crystal; space group; case; method; remark; total magnetic moment per atom [μ_B/atom]
WCr2PtC; P4/mmm; -; HISS; -; 0.00
Mn2Ni2Au; P4/mbm; on the lattice of Ti2Ni2Au; HISS; -; 1.99
CoPt2Ni8; C2/m; +1% biaxial strain in the (010) plane, other dimensions held; PBEsol; -; 0.70
Co4AgIr; P4/mmm; -; mBEEF; -; 1.33
UFe2Ge2; I4/mmm; -; r2SCAN+SOC; doubtful; 0.36
Y2Ru2O7; Fd-3m; -1% biaxial strain in the (001) plane; optPBE-vdW; -; 0.08
MoRu4Co3; Cmm2; at 1.5 GPa; OFR2; -; 0.32
Ba3FeSn2O9; P-3m1; at 5 GPa; AM05; -; 0.27
MoRu6Co3; P3m1; +3% biaxial strain in the (10-10) plane; PBEsol; -; 0.41
WMoIr2Co4; Amm2; +0.5% biaxial strain in the (001) plane; PBEsol; -; 0.17
FeRu2; P21/m; -; BEEF-vdW; -; 0.00
TaMnSe5; P21/m; -0.75% uniaxial strain along [010]; HSE12s; not the ground state; 0.53
HoNiBi; F-43m; -; PBEsol+SOC; -; 1.23
C8H20AsLiO4; C2/c; at 12 GPa; HSE06+D3(BJ); -; 0.06
Zr2IrCo; R-3m; -; OFR2; -; 0.00
CrVTiN3; P3m1; -; r2SCAN; not the ground state; 0.66
ZrCoCu4; F-43m; -; MS1; -; 0.23
Mn4CuAl5; P4/mmm; -; PBEsol; -; 0.87
Fe2TeS6; P42/mnm; at 5 GPa; r2SCAN; -; 0.45
V2InO6; C2/m; +1.5% biaxial strain in the (001) plane; HSE06; -; 0.11
Hf4FeZn3; P4/mmm; spins alternating (001) planes; HSE06; -; 0.00
CrRh3; Pm-3m; +1.2% uniaxial strain along [111]; LDA; -; 0.30
La2Mn3ZnSn4; P-4m2; on the lattice of La2Mn3ZnGe4; PBEsol; -; 0.70
K3OsS4; I4/mmm; -; HSE06; -; 0.13
KNiGaF6; P312; spins parallel; r2SCAN; -; 0.22
Ga2CrTeO8; Cmmm; +2.4% biaxial strain in the (001) plane; LDA (VWN); -; 0.17
HfZrPtCo; F-43m; -; HSE06; -; 0.36
MnPt7; Cmmm; -; vdW-DF2; -; 0.56
CoRhAl; P3m1; -; HSE06; -; 0.85
HfZrRuCo; F-43m; -; MS0; -; 0.29
BaFe2Se4; I4/m; +1.5% biaxial strain in the (001) plane; PBEsol; not the ground state; 0.22
RaMoF6; R-3m; +2% biaxial strain in the (11-20) plane, other dimensions held; r2SCAN; -; 0.25